Simulation summary

rev-vdW-DF2 gives a layer of atomic O on the Pd(111) surface (5.0 O atoms/nm²) (remark: this method missed its lab check on pure metals) a mean adsorption energy per O atom, O taken from gaseous H2O minus H2, negative if exothermic of 1.01 eV. BEEF-vdW on rescaled rev-vdW-DF2 geometries gives an atomic O overlayer on W(110) (10.5 × 10¹⁴ O atoms/cm²) (remark: the same calculation in rev-vdW-DF2 missed its lab check on pure metals) a mean adsorption energy per O atom, O taken from gaseous H2O minus H2, negative if exothermic of -1.60 eV.